| Formula | Space group | Case | Method | Remark | Result | observed |
|---|---|---|---|---|---|---|
| Ca₃Ag₂Cu | #65 | - | DFT-HSE06 | - | density of states within about 0.2 eV of the Fermi level 0.644 states/eV per atom | - |
| ordered ZnS₀.₈Te₀.₂ | #156 | -1% uniaxial strain along [1-100] | Stillinger-Weber (force field) | - | energy relative to the unstrained cell 0.841 meV/atom; uniaxial stress, positive in tension -1.228 GPa | - |
| ordered ZnS₀.₂₅Se₀.₂₅Te₀.₅ | #160 | - | PET-OMat-S (machine-learned potential) | - | bulk modulus 50 GPa | - |
| BN | F-43m | +4.5% shear strain between [110] and [001] | HSE06+BSE | - | refractive index at 589 nm with excitons 2.246 | unstrained BN (zincblende, F-43m): refractive index 2.117 (visible range) |
| Ga₂SiS | #122 | +2% uniaxial strain along [100] | DD-RSH-CAM | - | theoretical smallest direct gap 2.153 eV | - |
| TaNi2Al3 | P4/mmm | - | PET-OMat-S (machine-learned potential) | - | volume 14 Å³ per atom | - |
| TiTaNb6 | Amm2 | - | DFT-HSE06 | without LO-TO splitting | top optical phonon 225 cm⁻¹ | - |
| CaPdTe | #216 | - | DFT-PBEsol | without LO-TO splitting | top optical phonon 195 cm⁻¹ | - |
| NaPbTlBr₆ | #149 | - | DFT-r2SCAN | - | hole mass (harmonic mean over directions) 1.826 m_e | - |
| ordered Cs₀.₅Na₀.₅MgSb | #99 | - | DFT-r2SCAN | - | density 3.574 g/cm³; mean distance to the nearest neighbour 3.130 Å; lattice constant a 4.745 Å; lattice constant c 9.243 Å; mean distance from the Sb site to its 4 nearest neighbours 2.912 Å | - |
| SrSe₂ | #15 | - | HSE12 | - | theoretical smallest direct gap 1.803 eV | - |
| CaWSe2O2 | I41 | - | DFT-r2SCAN | - | volume 20 Å³ per atom | - |
| Ta₂CoRu₅ | #139 | - | DFT-r2SCAN | - | energy of formation -0.2 eV per atom | - |
| rhombohedral molybdenum disulfide | - | -1.5% uniaxial strain along [11-20] | rev-vdW-DF2 | - | mean transverse strain 0.358 % | - |
| SrAu₂Ga | #166 | - | DFT-HSE06 | - | volume 24 Å³ per atom | - |
| ordered Sn₀.₂₅Si₀.₇₅ | #63 | -1.5% biaxial strain in the (100) plane | TASK | - | theoretical band gap 0.0 eV | - |
| Ca₂MgS₃ | #71 | - | DFT (LDA) | - | volume 20 Å³ per atom | - |
| ordered Hg₀.₂Zn₀.₈Te | #119 | at 4 GPa | DFT-HSE06 | - | theoretical smallest direct gap 1.858 eV | - |
| PtBiTe | #31 | +2.4% uniaxial strain along [001] | DFT-r2SCAN | without LO-TO splitting | top optical phonon 152 cm⁻¹ | - |
| B₃AlP₃As | #38 | - | HSE12 | - | theoretical smallest direct gap 1.125 eV | - |
| SrCaZnAs2 | Cmc21 | +1.6% biaxial strain in the (100) plane | DFT-r2SCAN | - | volume 26 Å³ per atom | - |
| Bi₃SbS₃Te₃ | #6 | -2.4% uniaxial strain along [010], other dimensions held | SevenNet-0+D3(BJ) (machine-learned potential) | - | energy relative to the unstrained cell 3.256 meV/atom; uniaxial stress, positive in tension -1.512 GPa | - |
| GaAl₃P₃N | #38 | - | MACE-MPA-0 (machine-learned potential) | - | energy of formation -0.6 eV per atom | - |
| TaVC₂ | #59 | - | HSE12s+SOC | - | theoretical band gap 0.0 eV | - |
| Zr3Sc3Ru2Pt4 | I4/mmm | - | r2SCAN+D3(BJ)+SOC | - | volume 17 Å³ per atom | - |
| Sc₃Sb₂S | #164 | - | OFR2 | - | volume 22 Å³ per atom | - |
| BeMg₃Te₄ | #8 | -1.5% uniaxial strain along [010] | SCAN+rVV10 | - | volume 30 Å³ per atom | - |
| KLaS2 | R-3m | -1.5% uniaxial strain along [1-100] | DFT-r2SCAN | - | energy relative to the unstrained cell 1.447 meV/atom; uniaxial stress, positive in tension -1.047 GPa | - |
| Zr₄AgCu | #97 | - | DFT-r2SCAN | - | resistivity times mean free path, ρλ (along c) 12.32 10⁻¹⁶ Ω m² | - |
| alpha-magnesium sesquicarbide | - | -1.2% biaxial strain in the (001) plane | DFT (LDA) | - | static permittivity 10 | - |
| Mg₂HfPt₃ | #123 | - | mBEEF | - | volume 16 Å³ per atom | - |
| CaCd₂ZnTe₄ | #160 | - | BEEF-vdW | - | hole mass (harmonic mean over directions) 0.392 m_e | - |